monoclinic Al2Cs2Se3S (Pm) / PBEsol / theoretical E_gap 2.87 eV
monoclinic InKSTe (Cc), lattice parameters set to AgInSTe values / r²SCAN+SOC / theoretical E_gap 1.65 eV
orthorhombic ordered Mg0.75Zn0.25O (Imm2) / AM05 / theoretical E_gap 2.53 eV
orthorhombic In3Ir3Zr2HfMg3 (Imm2) / HSE06 / theoretical E_gap 1.14 eV
tetragonal AgPtSc2 (P4/mmm) / HSE12s / theoretical E_gap 0.00 eV
LiBiTi2O6 (P4mm) / r²SCAN+D3(BJ)-ATM / theoretical E_gap 2.85 eV
orthorhombic Zn2PdLaCa (Imm2) / HSEsol / theoretical E_gap 0.00 eV
orthorhombic TaAgTe3 (Cmcm) / BLYP / theoretical E_gap 0.00 eV
tetragonal Co3GeAl2 (P4/mmm) / SCAN / theoretical E_gap 0.00 eV
tetragonal InBSb2 (P-4m2), uniaxial [100] strain of +2%, laterally clamped / HSE12s / theoretical E_gap 0.00 eV
trigonal Ge6SiC (P3m1), biaxial ε∥ = +1.5%, (0001) plane / HISS / theoretical E_gap 0.00 eV
orthorhombic VCdAg2S2Te2 (Fmm2) / r2SCAN / theoretical E_gap 0.00 eV